DFT results

At the r²SCAN+U level, CuSiBO<sub>4</sub> (space group I-4, No. 82) shows an atomic volume of 10 Å3/atom.

According to r²SCAN, the (0001) surface of Mg2BiN (space group P63/mmc) has a surface energy per unit area of 0.8 J m-2.

At the r²SCAN+U level, Sr<sub>3</sub>Cu<sub>4</sub>O<sub>8</sub> (space group Ibam, No. 72) shows a heat of formation of -1.8 eV/atom.

At the PBE0 level, lutetia (space group Amm2, No. 38) shows a net magnetization of 0.0 μB/atom.

At the phonons at Γ and the response to a field (r²SCAN) level, Bi<sub>6</sub>MoO<sub>12</sub> (space group R-3, No. 148) (temperature: 900, bands: hse06, carriers: electrons, doping: 19) shows a static dielectric constant ε<sub>s</sub> (AMSET input) of 77.3 and an effective polar optical phonon energy ħω_po of 53 meV.

At the r²SCAN level, Co3Ni2Pt (space group Cmmm) shows a shear modulus of elasticity of 101 GPa and an E of 263 GPa.

At the r²SCAN+rVV10 level, AlVO4 (space group P-1) shows a heat of formation of -2.9 eV/atom.

At the Boltzmann equation in r²SCAN+U level, Tl<sub>5</sub>V<sub>3</sub>O<sub>12</sub> (space group C2/c, No. 15) (temperature: 300) shows an average κ<sub>lat</sub> (r2SCAN+U, 300 K) of 0.69 W/m-K, a κ<sub>lat</sub> along the lowest-conductivity axis (T = 300 K, BTE, r²SCAN+U) of 0.60 W/m-K, a lattice thermal conductivity anisotropy κ<sub>max</sub>/κ<sub>min</sub> at room temperature (r2SCAN+U, BTE) of 1.31, a r2SCAN+U BTE mode-averaged phonon linewidth normalized by frequency at room temperature of 7.45 % and an off-diagonal share of the phonon thermal conductivity at room temperature in an r2SCAN+U BTE calculation of 61.17 %.

According to r²SCAN, a (310) slab of V<sub>3</sub>W (space group Pm-3n, No. 223) has a surface energy per unit area of 2.9 J m-2.

According to r²SCAN, Sr2Ir2O7 (space group Fd-3m) has a heat of formation of -1.7 eV/atom.

According to Boltzmann equation in r²SCAN, NiAs-type barium oxide (space group P6<sub>3</sub>/mmc, No. 194) has a proportion of κ<sub>L</sub> due to wave-like phonon tunnelling at room temperature (Boltzmann equation, r2SCAN) of 4.22 %, a ratio of maximum to minimum directional lattice thermal conductivity at room temperature from the Boltzmann transport equation with the r2SCAN functional of 1.18, a worst-direction phonon thermal conductivity k<sub>ph</sub> at room temperature (Boltzmann transport, r2SCAN) of 4.23 W/m-K, a mode-averaged phonon linewidth normalized by frequency at room temperature with the r2SCAN meta-GGA of 4.2 % and a Tr(κ<sub>L</sub>)/3 at room temperature from DFT (r2SCAN) and the Boltzmann transport equation of 4.48 W/m-K. In the lab, BaO (Fm-3m) shows a thermal conductivity of 3 W/(m K) (ceramic, 298 K).

According to r²SCAN+rVV10, Mo3Sb5Te2 (space group I4/mmm) has a shear modulus of elasticity of 86 GPa and an E of 209 GPa.

According to r²SCAN, RaAu (space group Pm-3m, No. 221) (remark: with spin-orbit coupling) has a decomposition energy ΔE<sub>d</sub> (compound minus competing phases) of 53 meV/atom.

According to linear response in r²SCAN, Sc<sub>3</sub>Rh<sub>4</sub>Al (space group R-3m, No. 166) has an electron-phonon mass enhancement parameter λ at the r2SCAN level, after any spin-orbit coupling correction of 0.07.

At the r²SCAN level, stannite Ag2ZnSiSe4 (space group I-42m) shows a heat of formation of -0.4 eV/atom.

At the r²SCAN level, LuWC<sub>2</sub> (space group R-3m, No. 166) shows a heat of formation of -0.4 eV/atom.

According to derived from AMSET without the carriers' screening of phonons (r²SCAN's bands fitted to HSE06's, with spin-orbit coupling), and from the phonons' Boltzmann equation (r²SCAN+rVV10), RaPo (space group Fm-3m, No. 225) (temperature: 300) has an n-type zT_max at 600 K with κ<sub>lat</sub> extrapolated from 300 K of 0.19.

According to r²SCAN, CaSiTeO<sub>6</sub> (space group P312, No. 149) has an atomic volume of 12 Å3/atom.

At the HSEsol level, ordered Cd<sub>0.5</sub>Zn<sub>0.5</sub>P<sub>2</sub> (space group P4<sub>1</sub>, No. 76) (remark: without LO-TO splitting) shows an ω<sub>max</sub>(Γ) of 495 cm^-1.

At the r²SCAN level, Ti<sub>4</sub>Ru<sub>3</sub> (space group I4/mmm, No. 139) shows a shear modulus of elasticity of 104 GPa and an E of 267 GPa.

At the HSE06 level, Lu<sub>2</sub>HfS<sub>5</sub> (space group Cmcm, No. 63) shows a calculated lowest direct bandgap of 2.95 eV and a calculated SOC-corrected band gap of 2.72 eV.

According to linear response in r²SCAN, ScZr3MoTc7 (space group Cm) has an electron-phonon interaction constant λ of 1.31.

According to r²SCAN+rVV10, platinum(IV) sulfate (space group C2/m, No. 12) has a bulk modulus B of 23 GPa.

At the r²SCAN level, Ti2Ta2O9 (space group Cmmm) shows an atomic volume of 13 Å3/atom.

At the r²SCAN level, TiSnO<sub>3</sub> (space group I4/m, No. 87) shows a theoretical density of 4.95 g cm⁻³, a decomposition energy ΔE<sub>d</sub> (compound minus competing phases) of 51 meV/atom and a cohesive energy per atom of 5.80 eV/atom.

According to r²SCAN+rVV10, Sr<sub>3</sub>Ag<sub>8</sub>TiNb<sub>3</sub>O<sub>13</sub> (space group P-1, No. 2) has a bulk modulus B of 128 GPa.

At the r²SCAN+rVV10 level, scandium monotelluride (space group R-3m, No. 166) shows a bulk modulus B of 70 GPa.

At the r²SCAN level, Ag2AlBSe4 (space group I-4) shows a calculated lowest direct bandgap of 1.85 eV.

According to r²SCAN, Be<sub>2</sub>B<sub>2</sub>O<sub>5</sub> (space group Cm, No. 8) (temperature: 300) has a LTC in the direction of easiest heat flow at room temperature from the phonon Boltzmann equation at the r2SCAN level of 178.11 W/m-K, a mean κ<sub>lat</sub> at room temperature with no phonon–isotope scattering (r2SCAN phonon BTE) of 107.98 W/m-K, a four-phonon contribution to the total scattering rate of heat-carrying phonons at room temperature (BTE, r2SCAN) of 2.0 %, a phonon MFP at 50% of cumulative κ<sub>L</sub> at room temperature from the Boltzmann transport equation with r2SCAN of 121.7 nm, a r2SCAN-BTE κ<sub>l</sub> ∥ a at room temperature of 78.14 W/m-K and a phonon thermal conductivity along b at room temperature from r²SCAN Boltzmann transport calculations of 178.11 W/m-K.

At the a learned potential, Reuss's bound at 300 K, on a structure that the potential relaxed and DFT didn't level, PON (space group I-43m) shows a Reuss-averaged bulk modulus B<sub>R</sub> at room temperature (ML potential) of 16.2 GPa. Experiment gives PON (cristobalite-type, I-42d) a bulk modulus of 80 GPa (298 K, rough Birch-Murnaghan fit to all P-V data, including above the 12-20 GPa transition, synchrotron X-ray diffraction compression).

According to r²SCAN+rVV10, AsTeSe<sub>4</sub> (space group C2/m, No. 12) has an atomic volume of 25 Å3/atom.

According to PBE0, of the electrons alone, at long wavelengths, NaAlSi6O(CN2)4N6 (space group P21) has an index of refraction of 1.716 and a birefringence of 0.297.